Computed values

PtNbS2Se2 in Pm, at 2 GPa by HSE06+D3(BJ) -> calculated band-gap energy 0.0 eV
Ga5InP2Sb4 in P3m1, +1.5% biaxial strain in the (0001) plane by r²SCAN50 (remark: doubtful) -> calculated band-gap energy 0.7 eV
MnHgF6 in C2/m by B3PW91 -> calculated band-gap energy 4.6 eV
Zn2AgMgSe4 in Ama2 by DFT-PBEsol -> calculated band-gap energy 0.0 eV
T′-phase lanthanum copper oxide by PBEsol+SOC -> calculated band-gap energy 0.0 eV
C52H62Si2 in P-1 by HSE06+D3(BJ) -> calculated band-gap energy 0.9 eV
10H-zinc(II) sulfide, +2.25% shear strain between [11-20] and [1-100] by mBJ -> calculated band-gap energy 3.7 eV [experimental value: unstrained ZnS (phase not stated): band gap 3.54 eV (298 K)]
Pd4Co4Mn in I4/mmm, on the lattice of MnCo4Ni4 by DFT-PBEsol -> calculated band-gap energy 0.0 eV